Calculated properties

HSE03 run on Bi1 S1 Sb1 Te2 [R3m, no. 160], 2D slab, thickness of 3 layers (remark: doubtful: the gap is so narrow that the bands may be crossed or inverted) finished: calculated minimum direct energy gap = 0.143 eV